{"compound": "hexagonal La-Ru-Ga compound LaRu2Ga3", "space_group": "#191", "method": "HSE06 hybrid DFT", "lowest ω_opt(Γ) (< 0 if imaginary) [1/cm]": 91.40}
{"compound": "orthorhombic Al4 Ce2 Ge1 Si1 Zn2", "space_group": "#38", "method": "PET-OMat-S (machine-learned potential)", "lowest ω_opt(Γ) (< 0 if imaginary) [1/cm]": 81.66}
{"compound": "monoclinic Br2 Cl1 Si1", "space_group": "#12", "system": "P = 2 GPa", "method": "BEEF-vdW", "lowest ω_opt(Γ) (< 0 if imaginary) [1/cm]": 26.47}
{"compound": "tetragonal Ti-Rh-Al compound TiRhAl2", "space_group": "#99", "method": "DFT (PBEsol)", "lowest ω_opt(Γ) (< 0 if imaginary) [1/cm]": 177.5}
{"compound": "monoclinic cadmium tin iodide CdSn2I6", "space_group": "#12", "method": "r2SCAN+rVV10", "lowest ω_opt(Γ) (< 0 if imaginary) [1/cm]": 20.58}
{"compound": "triclinic Cu1 Hg1 Na1 S1 Se3 Sn1", "space_group": "#1", "method": "SevenNet-0 (machine-learned potential)", "lowest ω_opt(Γ) (< 0 if imaginary) [1/cm]": 24.84}
{"compound": "monoclinic Se2 Te1", "space_group": "#5", "system": "uniaxial strain ∥ [010]: -0.8%", "method": "rVV10", "remark": "doubtful: it relaxed to a cell whose proportions differ from the given one's by over 8%", "lowest ω_opt(Γ) (< 0 if imaginary) [1/cm]": 98.69}
{"compound": "Cu2AlGaS4", "space_group": "I-4", "method": "DFT (PBEsol)", "lowest ω_opt(Γ) (< 0 if imaginary) [1/cm]": 82.37}
{"compound": "tetradymite (Bi2Te2S)", "space_group": "#166", "system": "sheared by +3.38% between the [1-100] and [0001] axes", "method": "DFT-LDA", "lowest ω_opt(Γ) (< 0 if imaginary) [1/cm]": 37.97}
{"compound": "Zn5S3Te2", "space_group": "Imm2", "method": "DFT (PBEsol)", "lowest ω_opt(Γ) (< 0 if imaginary) [1/cm]": 47.45}
{"compound": "hexagonal diamond silicon", "system": "(11-20) plane strained biaxially by +2%, remaining dimensions unchanged", "method": "SCC-DFTB (tight binding)", "lowest ω_opt(Γ) (< 0 if imaginary) [1/cm]": 129.9}
{"compound": "tetragonal Ti-Ag compound Ti2Ag", "space_group": "#139", "system": "uniaxial strain ∥ [100]: -2%", "method": "MACE-MPA-0 (machine-learned potential)", "lowest ω_opt(Γ) (< 0 if imaginary) [1/cm]": 110.8}
{"compound": "monoclinic C1 Ca2 Ge2 Os2", "space_group": "#12", "system": "sheared by +3.6% between the [010] and [001] axes", "method": "PET-OMAD-S (machine-learned potential)", "lowest ω_opt(Γ) (< 0 if imaginary) [1/cm]": 98.67}
{"compound": "BiInSb2S6", "space_group": "Cm", "method": "r2SCAN+D3(BJ)", "lowest ω_opt(Γ) (< 0 if imaginary) [1/cm]": 49.56}
{"compound": "rhombohedral In7 N3 Sb4", "space_group": "#146", "method": "DFT (PBEsol)", "lowest ω_opt(Γ) (< 0 if imaginary) [1/cm]": 39.47}
{"compound": "orthorhombic Hf-Zr-Ga-Al compound Hf2ZrGa3Al6", "space_group": "#69", "system": "P = 2 GPa", "method": "PET-OMat-S (machine-learned potential)", "lowest ω_opt(Γ) (< 0 if imaginary) [1/cm]": 68.66}
{"compound": "NbRh", "space_group": "P4/mmm", "system": "+0.8% biaxial strain in the (100) plane", "method": "SevenNet-l3i5 (machine-learned potential)", "lowest ω_opt(Γ) (< 0 if imaginary) [1/cm]": 82.82}
{"compound": "trigonal Al2 As1 In4 Sb5", "space_group": "#156", "system": "(0001) plane strained biaxially by +2%, remaining dimensions unchanged", "method": "r2SCAN meta-GGA", "lowest ω_opt(Γ) (< 0 if imaginary) [1/cm]": 26.15}
{"compound": "Mg4NbPN6", "space_group": "Cm", "system": "on the lattice of Mg4AsPN6", "method": "r2SCAN meta-GGA", "lowest ω_opt(Γ) (< 0 if imaginary) [1/cm]": 193.8, "mean electronic dielectric constant ε∞": 4.716, "directionally averaged long-wavelength refractive index": 2.172}
{"compound": "monoclinic Pd-Al compound Pd5Al", "space_group": "#12", "method": "HSE06 hybrid DFT", "lowest ω_opt(Γ) (< 0 if imaginary) [1/cm]": 70.25}
{"compound": "RbLaTl2I6", "space_group": "R3", "method": "SevenNet-0 (machine-learned potential)", "lowest ω_opt(Γ) (< 0 if imaginary) [1/cm]": 17.72}
{"compound": "rhombohedral Cd4 Se2 Sn1 Te3", "space_group": "#160", "method": "DFT (PBEsol)", "lowest ω_opt(Γ) (< 0 if imaginary) [1/cm]": 34.41}
{"compound": "Ca2In4SO7", "space_group": "R3m", "method": "r2SCAN+D3(BJ)-ATM", "lowest ω_opt(Γ) (< 0 if imaginary) [1/cm]": 83.34, "mean electronic dielectric constant ε∞": 4.112, "directionally averaged long-wavelength refractive index": 2.028}
{"compound": "orthorhombic Al3 As1 Ga1 Sb3", "space_group": "#38", "system": "P = 4 GPa", "method": "N12", "lowest ω_opt(Γ) (< 0 if imaginary) [1/cm]": 41.25}
{"compound": "monoclinic Al2 B2 Ga1 N5", "space_group": "#8", "system": "sheared by +1.8% between the [001] and [010] axes", "method": "DFT (PBEsol)", "lowest ω_opt(Γ) (< 0 if imaginary) [1/cm]": 173.6}
{"compound": "ilmenite-type MnNiO3", "system": "(0001) biaxial strain, ε = -3%", "method": "PET-OMat-S (machine-learned potential)", "lowest ω_opt(Γ) (< 0 if imaginary) [1/cm]": 190.1}
{"compound": "tetragonal dizirconium silicide (Zr2Si)", "space_group": "#140", "method": "r2SCAN meta-GGA", "lowest ω_opt(Γ) (< 0 if imaginary) [1/cm]": 151.7}
{"compound": "rhombohedral magnesium lead tin sulfide Mg2Pb2SnS5", "space_group": "#160", "system": "P = 2 GPa", "method": "DFT (PBEsol)", "lowest ω_opt(Γ) (< 0 if imaginary) [1/cm]": 40.42}
{"compound": "In4NP2As", "space_group": "Amm2", "method": "PET-OMAD-S (machine-learned potential)", "lowest ω_opt(Γ) (< 0 if imaginary) [1/cm]": 34.25}
{"compound": "tetragonal copper bismuth sulfide CuBiS2", "space_group": "#122", "method": "DFT (PBEsol)", "lowest ω_opt(Γ) (< 0 if imaginary) [1/cm]": -26.95}
{"compound": "SrO2", "space_group": "Cmcm", "method": "PET-OMat-S (machine-learned potential)", "lowest ω_opt(Γ) (< 0 if imaginary) [1/cm]": 82.10}
{"compound": "rhombohedral F3 O4 Sb1 Sn3", "space_group": "#146", "method": "SevenNet-l3i5 (machine-learned potential)", "lowest ω_opt(Γ) (< 0 if imaginary) [1/cm]": 55.06}